First-principles data

Q: What does r2SCAN meta-GGA give for orthorhombic Sr₂PtGa₃ (Pmm2, No. 25)?
A: The distance between the nearest platinum and gallium atoms is 2.50 Å, the NN Ga–Ga separation is 2.51 Å, the distance between the nearest strontium and platinum atoms is 3.33 Å and the distance between the nearest strontium and gallium atoms is 3.34 Å.